Simulation summary

Al<sub>6</sub>NiCa (#123) by r2SCAN => interband part of Im ε(ω) at a photon energy of 3 eV 21, interband part of Im ε(ω) at a photon energy of 5 eV 5.3
Pd<sub>6</sub>ZrMg (#123) by r2SCAN => interband part of Im ε(ω) at a photon energy of 3 eV 17, interband part of Im ε(ω) at a photon energy of 5 eV 6.2
Pd4BiSe (Imma) by r2SCAN => interband part of Im ε(ω) at a photon energy of 3 eV 13, interband part of Im ε(ω) at a photon energy of 5 eV 6.8
BiPt<sub>2</sub>Ca<sub>8</sub> (#12) by r2SCAN => interband part of Im ε(ω) at a photon energy of 0.5 eV 37, interband part of Im ε(ω) at a photon energy of 0.75 eV 38, interband part of Im ε(ω) at a photon energy of 1 eV 28, interband part of Im ε(ω) at a photon energy of 1.25 eV 23, interband part of Im ε(ω) at a photon energy of 1.5 eV 19, interband part of Im ε(ω) at a photon energy of 2 eV 9.9